DFT results

Within r2SCAN+rVV10, a (201)-oriented Pb2Ti4O9F2 surface (C2/m, monoclinic) is found to have a surface energy σ of 0.84 J m-2. Within r²SCAN, spinel Y2MgSe4 is found to have a crystallographic density Dx of 4.37 g cm⁻³, a signed distance to the hull of all other phases (positive above) of 2 meV/atom and a crystal binding energy relative to isolated atoms of 4.85 eV/atom. Within LDA, Zr5Al3N (P63/mcm) is found to have an enthalpy of formation of -0.81 eV/atom. BaMgCrF7 (P2_1/c, monoclinic) was studied in r2SCAN+U, where its crystallographic density Dx equals 4.46 g cm⁻³ and its signed distance to the hull of all other phases (positive above) equals 8 meV/atom. Within PET-MAD corrected by r2SCAN, by classical dynamics at 300 K, CrB-type NiB (temperature: 1400) is found to have a coefficient of linear thermal expansion (CLTE) at room temperature from MD simulations using a DFT-corrected machine-learning potential of 12.0 10⁻⁶/K. Within r²SCAN, Y10NiAl3 (P6_3/mmc, hexagonal) (remark: the magnetic order is undecided) is found to have a net spin moment of 0.16 Bohr magnetons per atom. Within r2SCAN+U, a (110)-oriented NiAl2O4 surface (Imma, orthorhombic) is found to have an ionization potential of 5.90 eV. Within r²SCAN, Tl2CoF4 (I4/mmm, tetragonal) is found to have a largest site-resolved magnetic moment of 2.57 μ_B, a μ0M of 0.00 T and an energy by which FM order is favored over the best competing order of -52 meV per magnetic atom. a (210)-oriented CaY2BeO5 surface (Pna2_1, orthorhombic) was studied in r²SCAN, where its ionization potential equals 5.61 eV. Within r2SCAN+U, Tl2MoF5 (C2/c, monoclinic) is found to have a calculated electronic band gap of 2.98 eV. GdFeO3-type YVO3 was studied in r2SCAN+U+rVV10, where its net spin moment equals 0.40 Bohr magnetons per atom. The (001) surface of Ba10GdY4Cu15O35 (Pmmm) was studied in r²SCAN, where its surface energy σ equals 0.77 J m-2. Within r²SCAN, a (001)-oriented BaAu surface (Pnma, orthorhombic) is found to have a work function φ of 2.27 eV. Within r²SCAN, BaMg4Si3 (P4/mmm) is found to have a shear modulus of 48 GPa and a Young's modulus E of 111 GPa. Al2GeS (I-42d, tetragonal) was studied in r²SCAN, where its crystallographic density Dx equals 3.01 g cm⁻³, its signed distance to the hull of all other phases (positive above) equals 41 meV/atom and its crystal binding energy relative to isolated atoms equals 4.01 eV/atom. Within r2SCAN+U+rVV10, MnIn2I8 (C2/c) is found to have a net spin moment of 0.00 Bohr magnetons per atom. Ca3TeO6 (R-3, rhombohedral) was studied in r²SCAN, where its crystallographic density Dx equals 4.06 g cm⁻³, its signed distance to the hull of all other phases (positive above) equals -75 meV/atom and its crystal binding energy relative to isolated atoms equals 5.18 eV/atom. Zr4Ir (I4/m) (compare: mixture) was studied in LDA against the same mixture relaxed again, where its formation energy with respect to competing phases (LDA) equals 14 meV/atom. Within HSE, YAuS2 (P6_3/mmc, hexagonal) is found to have an enthalpy of formation of -1.49 eV/atom. Within r²SCAN, MgGeN2 (I-42d, tetragonal) is found to have an enthalpy of formation of -0.70 eV/atom. Within r²SCAN, a (10-11)-oriented YNi3ZnB surface (P6/mmm, hexagonal) (no spin) is found to have a surface energy σ of 1.89 J m-2. BaSi2O5 (C2/c) was studied in r²SCAN, where its shear modulus equals 35 GPa and its Young's modulus E equals 86 GPa. MgNb4O10 (P1, triclinic) was studied in r²SCAN, where its calculated electronic band gap equals 0.54 eV. zinc blende MgSe was studied in DD-RSH-CAM with spin-orbit coupling, where its calculated electronic band gap equals 4.48 eV. In experiments on it, the band gap is 4.05 eV (zinc blende, 300 K).